First-principles data

A Ga atom (bonded to 4 O; 3.51 Å from the defect) at interstitial H (charge -1; as H on metal; nearest metals Zn at 1.6 Å, Zn at 1.7 Å, Ga at 2.5 Å, Ga at 2.8 Å and In at 3.5 Å) in amorphous InGaZnO4 was studied in r2SCAN (remark: such values missed their lab check; a learned potential made the glass; usually not the lowest form at this charge; includes a lasting rearrangement of the glass), where its quadrupole coupling C_Q of ⁷¹Ga equals 17.9 MHz and its field-gradient asymmetry η equals 0.27.